DFT results

4H-SiC/a-Hf0.9Mg0.1O1.16N0.5 interface | r2SCAN with hybrid band edges (remark: a learned potential made the glass) | valence-edge offset (barrier for holes): 1.18 eV
a-ZrO2 covered by Pb | r2SCAN with HSE06 band edges (remark: a learned potential made the glass; doubtful) | barrier height Φ_Bp: 3.78 eV
a-HfO2 covered by Zr3Si | r2SCAN with HSE06 band edges (remark: a learned potential made the glass; doubtful) | barrier height Φ_Bp: 4.29 eV
a-ZrO2 covered by CoMo | r2SCAN with HSE06 band edges (remark: a learned potential made the glass; doubtful) | barrier height Φ_Bp: 3.79 eV
Ta on amorphous SiO2 | r2SCAN with HSE06 band edges (remark: a learned potential made the glass; doubtful) | barrier height Φ_Bp: 5.21 eV
a-SiO2 covered by AlTi | r2SCAN with HSE06 band edges (remark: a learned potential made the glass; doubtful) | barrier height Φ_Bp: 5.15 eV
IrSi on amorphous HfO2 | r2SCAN with HSE06 band edges (remark: a learned potential made the glass; doubtful) | barrier height Φ_Bp: 3.81 eV
a-HfO2 covered by Re3Zr | r2SCAN with HSE06 band edges (remark: a learned potential made the glass; doubtful) | barrier height Φ_Bp: 4.15 eV
4H-SiC/a-Be0.9Y0.1O1.05 interface | r2SCAN with hybrid band edges (remark: a learned potential made the glass) | valence-edge offset (barrier for holes): 2.71 eV
Cu(111) on a BiSe2(100) substrate | r2SCAN+rVV10 with HSE06 band edges (remark: this method failed a lab check: a barrier's change between two metals on one substrate) | barrier height Φ_Bp: 0.556 eV
a-HfO2 covered by Zr3Tc | r2SCAN with HSE06 band edges (remark: a learned potential made the glass; doubtful) | barrier height Φ_Bp: 4.36 eV
a-Al2O3 covered by MnSi3 | r2SCAN with HSE06 band edges (remark: a learned potential made the glass; doubtful) | barrier height Φ_Bp: 4.27 eV
4H-SiC/a-Al0.8Hf0.2O1.6 interface | r2SCAN with hybrid band edges (remark: a learned potential made the glass) | valence-edge offset (barrier for holes): 2.72 eV
Co2Si(101) on a PbSe(111) substrate | r2SCAN+rVV10 with HSE06 band edges (remark: this method failed a lab check: a barrier's change between two metals on one substrate) | barrier height Φ_Bp: 0.653 eV
monolayer BiOCl on Pd(110) | r2SCAN+rVV10 with HSE06 band edges (remark: this method failed a lab check: a barrier's change between two contacts, against spectra) | barrier height Φ_Bp: 3.44 eV
a-ZrO2 covered by CaRu | r2SCAN with HSE06 band edges (remark: a learned potential made the glass; doubtful) | barrier height Φ_Bp: 4.32 eV